Computed values

Ni3C [R-3c]; MACE-MPA-0 (machine-learned potential); cell volume per atom 10 Å^3/atom
rhombohedral ordered Sc0.25Ga0.25Al0.5N [R3m], under biaxial strain of +2.25% in the (0001) plane; SOGGA; cell volume per atom 12 Å^3/atom
rhombohedral Ti2SnN [R3m]; PET-OMat-S (machine-learned potential); cell volume per atom 14 Å^3/atom
tetragonal Ba2SrNP [P4/mmm]; DFT-r2SCAN; cell volume per atom 29 Å^3/atom